Simulation summary

Within HSE06-D3(BJ)//r2SCAN+rVV10, the etch step PF3(g) → F (on 1 In and 1 Zn) + PF2 (on 1 O) (PF3 breaking its P-F bond) on unterminated a-InGaZnO4 slab (1.16 nm² cell) (remark: not checked against measurements; one patch of a glass that a learned potential made) is found to have an activation energy Ea with respect to the adsorbed reactant state of 0.46 eV, a relative TS energy (separated reactants = 0) of -0.17 eV, a ΔE‡_rev of 1.21 eV and an overall forward barrier (maximum energy rise between any two states in reaction order) of 0.46 eV.
Within r2SCAN, the Ti-Ti pair (Ti on Mo's site) in Mo (space group Im-3m) (108-site supercell, 5.24 Å apart, on lattice sites 5.23 Å apart, sharing no host neighbours) (remark: this method missed its lab check on indium's pairs in Cu and Ag) is found to have a binding energy of the complex (positive if association is favoured) of -0.029 eV.
Within RPBE, Vac_Pt migration in Pt (path: a nearest-neighbour hop) (remark: the same calculation in PBEsol missed its lab check) is found to have a lowest principal component of the activation elastic dipole tensor, transition state minus the orientation average of the ground state (positive if the crystal expands) of 0.4 eV, a middle eigenvalue of ΔP = P_saddle − ⟨P_ground state⟩, with ⟨ ⟩ the average over orientations (positive for lattice expansion) of 2.6 eV and a maximum eigenvalue of the elastic dipole difference P_saddle − ⟨Pgs⟩, with ⟨ ⟩ the average over orientations (positive = expansive) of 9.5 eV.
A gold-for-silicon substitution in alpha-quartz SiO2 (space group No. 154) (net spin 0 μB at charge -1 and 1 μB at charge -2) was studied in HISS (remark: this method missed its lab check), where its (1-/2-) thermodynamic transition level above the valence band edge equals 6.77 eV and its (1-/2-) thermodynamic transition level below the conduction band edge equals 2.20 eV.
Within PBE0-D3(BJ), the gas-phase reaction Cd(OiPr)2 → Cd(OH)(OiPr) + propene (remark: not checked against measurements) is found to have an enthalpy of activation at 298 K (one step) of 236.7 kJ/mol and a one-step activation entropy at 298 K and 1 bar of 14 J/(mol K).
the gas-phase reaction HfBr2 → HfBr + Br was studied in CCSD(T)//PBE0-D3(BJ) (remark: not checked against measurements; spin-orbit coupling is treated only roughly), where its bond dissociation enthalpy, ΔH_298 equals 455.5 kJ/mol.
An O atom (neighbours Ga at 1.88 Å (which has 5 O), Ga at 2.02 Å (5 O), In at 2.20 Å (6 O), In at 2.23 Å (5 O)) in amorphous indium-gallium oxide (1:1 In:Ga) (defect-free, quenched sample 2) was studied in HSE06 ΔSCF on r2SCAN geometries (remark: not checked against measurements; a learned potential made the glass), where its O 1s XPS binding energy shift vs. the mean over O atoms in the defect-free film equals 0.20 eV.
Within r2SCAN+rVV10, a 2-atom platinum cluster on the bare (0001) face of β-Si3N4 (lowest form found, unreacted with the surface) (remark: this method missed its lab check; the surface is metastable, as it has a lower form) is found to have a binding energy per atom relative to isolated adatoms (positive = bound) of 0.22 eV, an adatom detachment energy (one atom, final state an isolated adatom) of 0.45 eV, an excess energy per atom relative to the bulk metal of 0.29 eV and an average binding energy per atom of the supported cluster, free-atom reference (positive = bound) of 5.82 eV.
Within r2SCAN+rVV10, the reaction Si-C + NH3 → Si-NH2 + H-C of one molecule with one Si-C bond in amorphous SiCN:H with a hydrogen content of 21 at.% (simulation cell Si46N32C26H28) (at one 1.92 Å bond picked for a low transition state, with the attacked Si bonded to 1 H, 1 N and 2 C, and the leaving C to 1 H and 3 Si at angles of 97°, 112° and 133° to the bond, in the product) (remark: the glass is a bond-switching model) is found to have a Si(attacked)–C(leaving) distance of 3.31 Å, an internuclear distance r between the attacked silicon and the nitrogen of the attacking molecule of 1.71 Å, a separation between the incoming molecule's N and the transferred H of 2.18 Å and a distance between the leaving C and the transferred H of 1.09 Å.
the aqueous conversion of [Cu(C4H4O5)(H2O)5] (octahedral, doublet, ligand bound by 1 carboxyl O, protonated at alcohol O) to [Cu(C4H4O5)(H2O)3] (octahedral, doublet, ligand bound by 1 alcohol OH and 2 carboxyl O, protonated at coordinated alcohol O) (balanced by liquid water; ligand, in any protonation state: L-malate) was studied in PBE0-D3(BJ)/SMD//B3LYP-D4 with no outer waters (remark: not checked against measurements), where its ΔG° at 25 °C equals -16.0 kJ/mol.
MoCl5 adsorbed on a full inhibitor layer of 1-octanethiol (bound by OctSH + OH* → C8H17S* + H2O; 4.5 per nm²) on a-Al2O3 with an OH site density of 7.2 sites/nm² (1.11 nm² cell) was studied in transition-state theory on optB88-vdW//r2SCAN+rVV10 (remark: not checked against measurements; one patch of a glass that a learned potential made; the slab has a lower form; with estimated vibrations), where its common logarithm of k_des in s⁻¹ for the molecularly adsorbed species leaving intact at 250 °C equals 11.3 and its common logarithm of k_des in s⁻¹ for the molecularly adsorbed species leaving intact at 400 °C equals 12.5.
the gas-phase reaction HfF4 → HfF3 + F was studied in a collision-limit estimate on ωB97M-V//PBE0-D3(BJ) (remark: not checked against measurements), where its log₁₀ of the upper-bound high-pressure-limit rate coefficient in s⁻¹ at 200 °C equals -55.8, its log₁₀ of the upper-bound high-pressure-limit rate coefficient in s⁻¹ at 300 °C equals -43.0 and its log₁₀ of the upper-bound high-pressure-limit rate coefficient in s⁻¹ at 400 °C equals -34.1.
Within r2SCAN, an O atom (bonded to 3 In at 2.04 to 2.11 Å) in amorphous In-Ga-Zn-O (In:Ga:Zn = 2:2:1) (defect-free, quenched sample 4) (remark: such values missed their lab check; a learned potential made the glass) is found to have a ¹⁷O NMR quadrupolar coupling parameter C_Q of 3.25 MHz and an EFG asymmetry parameter η of 0.79.
Within PBEsol, the Σ17 [1-10](223) STGB of an fcc iridium bicrystal (remark: not checked against measurements) is found to have a work of separation of the interface of 4.55 J m-2.
C on O's site in monoclinic ZrO2 (space group P21/c) (charge -1, spin 1/2, on the O site with 4 Zr at a mean 2.21 Å, about C1 symmetry, nucleus: O with 4 Zr at 2.14 to 2.28 Å, 2.68 Å from the atom with the most spin) was studied in HSE06 (remark: this charge is never the stable one), where its l = 1 component of the spin population in the atom's PAW sphere equals 0.019 electrons.
Within PBEsol, the band of the Ga-F stretch of F bonded to Ga (4 modes per cell) on fluorinated β-Ga2O3(010), with 2.9 terminal F and 8.7 bridging F per nm² (1.4 nm² cell) is found to have an average interatomic distance in the bonds that stretch of 1.749 Å.
LaIr2Ge2 (space group No. 129) (r2SCAN structure) was studied in r2SCAN + spin-orbit coupling, where its resistivity–mean free path product for transport along a, constant-λ approximation equals 12.8 ×10⁻¹⁶ Ω m², its product of bulk resistivity and electron mean free path for current along c, with constant mean free path equals 57.0 ×10⁻¹⁶ Ω m² and its resistivity scaling figure of merit ρλ (constant-λ approximation, from orientation-averaged σ) equals 17.2 ×10⁻¹⁶ Ω m².
Within r2SCAN+rVV10 with HSE06 band edges, a sodium-for-arsenic substitution in α-As2Se3 (on the 4e site with 3 Se neighbours at a mean 2.42 Å) is found to have a most positive thermodynamically stable charge state of 2 e and a lowest stable charge state q of -2 e.
a polar Pca2_1 ZrO2(001) slab between the (110) faces of two vanadium electrodes shorted together (8 cation planes thick, bcc V strained to fit the film, abrupt single-domain model, polarization counted from cubic fluorite) was studied in r2SCAN+rVV10 (remark: not checked against measurements; a band edge is near the Fermi level in r2SCAN+rVV10, so carriers may spill into the film), where its Ez in the film (+z along the out-of-plane polarization) equals -3.7 MV/cm.
Within harmonic transition-state theory on optB88-vdW//rev-vdW-DF2, (CH3)3CNH2(ads) → CH3C(CH2)(CH3)NH2(ads) + H(ads) on the Ni(111) surface (remark: the same calculation in rev-vdW-DF2 missed its lab check on barriers) is found to have a log10(k1/s⁻¹), forward step, T = 200 °C of 4.5, a log10(k1/s⁻¹), forward step, T = 300 °C of 5.8, a log10(k1/s⁻¹), forward step, T = 400 °C of 6.8, a log₁₀(k_−1/s⁻¹), reverse step, per site with θ = 1 for each reacting adsorbate, T = 300 °C of 8.0 and a log10 γ at 300 °C, γ = reaction probability per gas-surface collision of -0.5.
the gas-phase dissociative ionization e⁻ + SiF(NHMe) → SiF⁺ + NHMe + 2 e⁻ was studied in B2GP-PLYP-D3(BJ)//ωB97X-D3(BJ) (remark: not checked against measurements), where its thermochemical threshold at 0 K equals 11.71 eV.
Within r2SCAN, silicon in an interstitial position in zinc-blende AlP (remark: the spin is unsure; a lower state may be missing; this charge state isn't settled) is found to have a Si local moment for q = +1 (PAW sphere) of 0.03 Bohr magnetons.
Within r2SCAN+rVV10, bare HfO2(001) (monoclinic, rearranged, 5.7 O replaced per nm², 2 F added per O removed) (1.05 nm² cell) is found to have a vacuum-referenced VBM of the slab's upper half of -8.92 eV and a local LUMO energy in the slab's upper half (vacuum level as zero) of -3.88 eV.
the gas-phase reaction BH2(OEt) → BH3 + MeCHO was studied in r2SCAN-D4//PBE0-D3(BJ) (remark: not checked against measurements; the saddle lies below the separated products), where its enthalpy of activation at 298 K (one step) equals 188.9 kJ/mol.